Relaxed structures from a DFT study of these cases:
- Ir in place of one Ru atom in the top plane of the Ru(0001) surface
- Ir in place of one Ru atom 2.1 Å below the Ru(0001) surface
- Ir in place of one Ru atom 4.2 Å below the Ru(0001) surface

They can include metastable forms, forms that only their symmetry keeps from distorting, and reference structures, such as a clean host or a free molecule. Many lattices were held, and may come from another functional. Learned potentials proposed many of the starting structures, and made any amorphous part.

A slab (1 Ir and 53 Ru atoms), relaxed in rev-vdW-DF2 with the first 18 atoms held:
54
Lattice="8.127 0 0 -4.0635 7.0382 0 0 0 24.2" pbc="T T F"
Ru 0 1.564 5.5
Ru 2.709 1.564 5.5
Ru 5.418 1.564 5.5
Ru -1.355 3.91 5.5
Ru 1.354 3.91 5.5
Ru 4.064 3.91 5.5
Ru -2.709 6.256 5.5
Ru 0 6.256 5.5
Ru 2.709 6.256 5.5
Ru 1.355 0.782 7.637
Ru 4.064 0.782 7.637
Ru 6.772 0.782 7.637
Ru 0 3.128 7.637
Ru 2.709 3.128 7.637
Ru 5.418 3.128 7.637
Ru -1.355 5.474 7.637
Ru 1.355 5.474 7.637
Ru 4.064 5.474 7.637
Ru 0 1.564 9.757
Ru 2.709 1.564 9.757
Ru 5.418 1.564 9.757
Ru -1.355 3.91 9.757
Ru 1.355 3.91 9.756
Ru 4.064 3.91 9.757
Ru -2.709 6.256 9.757
Ru 0 6.256 9.755
Ru 2.709 6.256 9.755
Ru 1.355 0.782 11.924
Ru 4.064 0.78 11.923
Ru 6.772 0.78 11.923
Ru 0.002 3.129 11.923
Ru 2.708 3.129 11.923
Ru 5.418 3.128 11.922
Ru -1.352 5.474 11.923
Ru 1.355 5.474 11.923
Ru 4.062 5.474 11.923
Ru 5.418 1.558 14.049
Ru -1.349 3.912 14.049
Ru 4.059 3.912 14.049
Ru 0 1.564 14.056
Ru 2.709 1.563 14.056
Ru 1.355 3.908 14.06
Ru -2.709 6.256 14.056
Ru 0 6.256 14.061
Ru 2.71 6.256 14.06
Ru 1.355 0.781 16.111
Ru 4.062 0.778 16.119
Ru 6.775 0.778 16.119
Ru 0.005 3.128 16.119
Ru 2.706 3.127 16.119
Ir 5.419 3.128 16.147
Ru -1.352 5.477 16.119
Ru 1.355 5.473 16.116
Ru 4.062 5.476 16.119

A slab (1 Ir and 53 Ru atoms), relaxed in rev-vdW-DF2 with the first 18 atoms held:
54
Lattice="8.127 0 0 -4.0635 7.0382 0 0 0 24.2" pbc="T T F"
Ru 0 1.564 5.5
Ru 2.709 1.564 5.5
Ru 5.418 1.564 5.5
Ru -1.355 3.91 5.5
Ru 1.354 3.91 5.5
Ru 4.064 3.91 5.5
Ru -2.709 6.256 5.5
Ru 0 6.256 5.5
Ru 2.709 6.256 5.5
Ru 1.355 0.782 7.637
Ru 4.064 0.782 7.637
Ru 6.772 0.782 7.637
Ru 0 3.128 7.637
Ru 2.709 3.128 7.637
Ru 5.418 3.128 7.637
Ru -1.355 5.474 7.637
Ru 1.355 5.474 7.637
Ru 4.064 5.474 7.637
Ru 0.002 1.563 9.757
Ru 2.707 1.563 9.757
Ru 5.418 1.564 9.756
Ru -1.354 3.912 9.757
Ru 1.354 3.91 9.756
Ru 4.063 3.912 9.757
Ru -2.709 6.256 9.756
Ru -0.002 6.255 9.757
Ru 2.711 6.255 9.757
Ru 1.354 0.782 11.923
Ru 4.057 0.778 11.915
Ru 6.779 0.778 11.914
Ru 0.003 3.129 11.922
Ru 2.706 3.129 11.922
Ru 5.418 3.135 11.914
Ru -1.354 5.473 11.923
Ru 1.354 5.469 11.922
Ru 4.063 5.473 11.923
Ru 0.007 1.562 14.062
Ru 2.701 1.562 14.062
Ir 5.418 1.563 14.053
Ru -1.352 3.916 14.062
Ru 1.354 3.909 14.063
Ru 4.06 3.916 14.062
Ru -0.005 6.249 14.062
Ru 2.714 6.249 14.062
Ru -2.709 6.255 14.061
Ru 1.355 0.78 16.122
Ru 4.051 0.774 16.129
Ru 6.785 0.774 16.129
Ru 0.004 3.13 16.119
Ru 2.705 3.13 16.119
Ru 5.418 3.141 16.129
Ru -1.356 5.474 16.123
Ru 1.355 5.469 16.119
Ru 4.065 5.474 16.123

A slab (1 Ir and 53 Ru atoms), relaxed in rev-vdW-DF2 with the first 18 atoms held:
54
Lattice="8.127 0 0 -4.0635 7.0382 0 0 0 24.2" pbc="T T F"
Ru 0 1.564 5.5
Ru 2.709 1.564 5.5
Ru 5.418 1.564 5.5
Ru -1.355 3.91 5.5
Ru 1.354 3.91 5.5
Ru 4.064 3.91 5.5
Ru -2.709 6.256 5.5
Ru 0 6.256 5.5
Ru 2.709 6.256 5.5
Ru 1.355 0.782 7.637
Ru 4.064 0.782 7.637
Ru 6.772 0.782 7.637
Ru 0 3.128 7.637
Ru 2.709 3.128 7.637
Ru 5.418 3.128 7.637
Ru -1.355 5.474 7.637
Ru 1.355 5.474 7.637
Ru 4.064 5.474 7.637
Ru -0.003 1.563 9.755
Ru 2.709 1.558 9.752
Ru 5.42 1.563 9.755
Ru -1.355 3.91 9.755
Ru 1.349 3.913 9.752
Ru 4.069 3.913 9.752
Ru -2.709 6.256 9.755
Ru 0 6.256 9.755
Ru 2.709 6.259 9.754
Ru 1.349 0.773 11.924
Ru 4.068 0.773 11.924
Ru 6.772 0.782 11.925
Ru -0.012 3.129 11.924
Ir 2.709 3.129 11.918
Ru 5.428 3.129 11.924
Ru -1.355 5.475 11.925
Ru 1.348 5.484 11.924
Ru 4.068 5.484 11.924
Ru -0.003 1.563 14.063
Ru 2.708 1.559 14.067
Ru 5.419 1.563 14.063
Ru -1.355 3.911 14.062
Ru 1.349 3.913 14.067
Ru 4.067 3.913 14.067
Ru -2.71 6.256 14.062
Ru -0.001 6.256 14.062
Ru 2.708 6.259 14.064
Ru 1.355 0.783 16.12
Ru 4.061 0.783 16.119
Ru 6.771 0.783 16.12
Ru 0 3.13 16.119
Ru 2.708 3.128 16.121
Ru 5.416 3.13 16.119
Ru -1.356 5.475 16.119
Ru 1.353 5.473 16.12
Ru 4.063 5.473 16.12
